First-principles data

[RPBE] BaCu9Si4(001) (#140): DFT (RPBE) adsorption energy for H* = -0.08 eV
[RPBE] LaMg6Sn2(112) (#123): DFT (RPBE) adsorption energy for H* = -0.29 eV
[RPBE] In5Se8(100) (#216) (remark: relaxed again to a volume 11% larger than its try's): DFT (RPBE) adsorption energy for H* = -0.50 eV
[RPBE] Ni2TiAl (Fm-3m), (110) surface, slab: large: DFT (RPBE) adsorption energy for H* = -0.634 eV
[RPBE] AgLi2Mg (#216): DFT (RPBE) adsorption energy for H* = -0.391 eV, RPBE adsorption energy of CO = -0.48 eV, E_ads(H) − E_ads(CO) (RPBE) = 0.09 eV
[RPBE] Ag2CdSiTe4(110) (#82) (remark: relaxed again to a volume 13% larger than its try's): DFT (RPBE) adsorption energy for H* = 0.44 eV
[RPBE] Hf10In3Sb3(0001) (#189): DFT (RPBE) adsorption energy for H* = -1.34 eV
[RPBE] Ga4Gd2RuSn2(001) (#139): DFT (RPBE) adsorption energy for H* = 0.42 eV, RPBE adsorption energy of CO = -0.41 eV, E_ads(H) − E_ads(CO) (RPBE) = 0.83 eV
[RPBE] MgHg3S4 (P-43m), (100) surface: DFT (RPBE) adsorption energy for H* = 0.93 eV
[RPBE] BHf3N2 (#71): DFT (RPBE) adsorption energy for H* = -0.37 eV, RPBE adsorption energy of NH = -0.71 eV, E_ads(H) − E_ads(NH) (RPBE) = 0.35 eV
[RPBE] Cu3FeTi8(001) (#123): DFT (RPBE) adsorption energy for H* = -0.64 eV
[RPBE] orthorhombic nickel monogermanide(011): DFT (RPBE) adsorption energy for H* = 0.01 eV, DFT (RPBE) adsorption energy for S* = -0.60 eV, RPBE adsorption energy of H relative to that of S = 0.60 eV
[RPBE] Mn5SiZn2(001) (#139): DFT (RPBE) adsorption energy for H* = -0.64 eV, DFT (RPBE) adsorption energy for N* = -1.55 eV, RPBE adsorption energy of H relative to that of N = 0.91 eV
[RPBE] B3MnNb(150) (#63): DFT (RPBE) adsorption energy for H* = -0.33 eV, RPBE adsorption energy of OH = -1.04 eV, E_ads(H) − E_ads(OH) (RPBE) = 0.71 eV
[RPBE] Y3In5 (Cmcm), (111) surface: DFT (RPBE) adsorption energy for H* = -0.45 eV
[RPBE] Ba5O14V5(11-20) (#164): DFT (RPBE) adsorption energy for H* = -0.74 eV, RPBE adsorption energy of CH3 = 0.09 eV, E_ads(H) − E_ads(CH3) (RPBE) = -0.83 eV
[RPBE] PbPd5Si(001) (#123): DFT (RPBE) adsorption energy for H* = -0.27 eV, RPBE adsorption energy of OH = 0.54 eV, E_ads(H) − E_ads(OH) (RPBE) = -0.80 eV
[RPBE] AuBaTl3 (#107) (remark: relaxed again to a c axis 8% longer than its try's): DFT (RPBE) adsorption energy for H* = 0.26 eV
[RPBE] Ba3O(001) (#67): DFT (RPBE) adsorption energy for H* = -0.38 eV
[RPBE] Mn2Pd3 (I4/mmm), (001) surface: DFT (RPBE) adsorption energy for H* = -0.08 eV, DFT (RPBE) adsorption energy for S* = -1.073 eV, RPBE adsorption energy of H relative to that of S = 0.99 eV
[RPBE] NaNi4Zn8(100) (#139) (remark: relaxed again to a volume 8% larger than its try's): DFT (RPBE) adsorption energy for H* = -0.33 eV, RPBE adsorption energy of CO = -1.193 eV, E_ads(H) − E_ads(CO) (RPBE) = 0.86 eV
[RPBE] Ni2Pb(0001) (#194): DFT (RPBE) adsorption energy for H* = -0.08 eV, DFT (RPBE) adsorption energy for S* = -0.793 eV, RPBE adsorption energy of H relative to that of S = 0.71 eV
[RPBE] Ac2GePt4(10-1) (#11): DFT (RPBE) adsorption energy for H* = -0.11 eV, DFT (RPBE) adsorption energy for S* = -1.227 eV, RPBE adsorption energy of H relative to that of S = 1.12 eV
[RPBE] Rh2As (Pnma), (210) surface: DFT (RPBE) adsorption energy for H* = -0.55 eV, RPBE adsorption energy of CH3 = 0.78 eV, E_ads(H) − E_ads(CH3) (RPBE) = -1.33 eV
[RPBE] Cu2CdSnSe3S (Cm), (001) surface (remark: relaxed again to a volume 9% larger than its try's): DFT (RPBE) adsorption energy for H* = 0.69 eV
[RPBE] AgLaMg(11-21) (#189): DFT (RPBE) adsorption energy for H* = -0.731 eV, RPBE adsorption energy of CO = -1.38 eV, E_ads(H) − E_ads(CO) (RPBE) = 0.65 eV
[RPBE] Au3Zr2(110) (#129): DFT (RPBE) adsorption energy for H* = -0.78 eV, RPBE adsorption energy of OH = -1.888 eV, E_ads(H) − E_ads(OH) (RPBE) = 1.10 eV
[RPBE] ordered Bi2Se0.5S2.5(001) (#12) (remark: relaxed again to a volume 14% larger than its try's): DFT (RPBE) adsorption energy for H* = 0.22 eV
[RPBE] As2Ni4Tm(221) (#136): DFT (RPBE) adsorption energy for H* = -0.54 eV, DFT (RPBE) adsorption energy for N* = 0.23 eV, RPBE adsorption energy of H relative to that of N = -0.76 eV
[RPBE] Mg2Rh3Si (#65): DFT (RPBE) adsorption energy for H* = -0.57 eV, RPBE adsorption energy of CO = -1.813 eV, E_ads(H) − E_ads(CO) (RPBE) = 1.24 eV
[RPBE] B2GdIr3(11-21) (#191) (remark: relaxed again to a c axis 7% longer than its try's): DFT (RPBE) adsorption energy for H* = -0.735 eV
[RPBE] LuMnRu(101) (#74): DFT (RPBE) adsorption energy for H* = -0.42 eV, RPBE adsorption energy of CO = -2.249 eV, E_ads(H) − E_ads(CO) (RPBE) = 1.82 eV